formula	case	method	remark	result
O vacancy holding one H in amorphous In-Ga oxide (In:Ga = 3:1)	Fermi level at the conduction-band minimum, relative to ½O$_{2}$ and ½H$_{2}$	DD-PBE0	a learned potential made the glass; not checked against measurements	standard deviation of the defect formation energy across sites (q = +1) 0.38 eV
TiC (100), bare	HfCl4 adsorbed, in-plane cell area 1.21 nm²	r²SCAN+rVV10	-	d$_{min}$(Hf_molecule–C_surface) 2.09 angstrom; d$_{min}$(Cl_molecule–Ti_surface) 2.65 angstrom; max. Δd/d$_{0}$ of the molecule's Hf-Cl bonds on adsorption 6 %; net charge of the adsorbed molecule by Bader charge analysis -0.47 e
the reactant complex of the gas-phase abstraction MoO2I2 + H → MoO2I + HI	doublet	PBE0-D3(BJ)//ωB97X-D3(BJ)	not checked against measurements	enthalpy minus the summed enthalpies of the isolated reactants, all at 298 K -55.4 kJ mol⁻¹
otherwise H-saturated Si(110)	reaction PH3(g) → PH2* + H* (dissociative adsorption) at two bonded surface atoms (bare Ge and bare Ge), in-plane supercell area 1.25 nm²	HSE06-D3(BJ)//r²SCAN+rVV10 with a CCSD(T) cluster correction	r2SCAN+rVV10 missed its lab check on barriers	barrier height referenced to the adsorbed state 0.96 eV; E$_{TS}$ relative to separated reactants 0.05 eV; backward reaction barrier 1.87 eV
surface decomposition of CH$_{2}$C* to CHC* + H* on the Si termination of NbSi$_{2}$(10$\bar{1}$2)	-	harmonic transition-state theory on rev-vdW-DF2	this method missed its lab check on barriers	log10 of the forward rate constant in s⁻¹ at 200 °C 6.3; log10 of the forward rate constant in s⁻¹ at 300 °C 7.4; log10 of the forward rate constant in s⁻¹ at 400 °C 8.2; 300 °C reverse rate constant per site at unit coverages, log10(k/s⁻¹) 5.6
CH3CH(CH3)CHC(CH3)CH3 adsorbed on Ru(0001)	-	RPBE//rev-vdW-DF2	the same calculation in rev-vdW-DF2 missed its lab check	ΔE$_{ads}$ (negative for stable adsorption) 0.61 eV; ΔE$_{f}$ [CH$_{4}$(g)/H$_{2}$(g) reference] 6.59 eV
insertion reaction MoO$_{2}$Br$_{2}$ + SiH$_{2}$ → MoO$_{2}$(SiH$_{2}$Br)Br in the gas phase	-	ωB97X-D3(BJ)	-	molar entropy of the transition structure for elementary step 2 of 2 on the singlet PES relative to the separated reactants (298 K, 1 bar) -170.1 J/(mol K); ZPE correction to the TS enthalpy relative to the isolated reactants (singlet surface, step 2 of 2) 14.5 kJ mol⁻¹
gaseous GeF(dmamp)	name: (1-dimethylamino-2-methyl-2-propoxo)fluorogermanium	ωB97X-D3(BJ)	-	Ge–F separation 1.812 angstrom; Ge–O separation 1.817 angstrom; Ge–N separation 2.170 angstrom; F–Ge–N angle 86 deg; F–Ge–O angle 99 deg; N–Ge–O angle 81 deg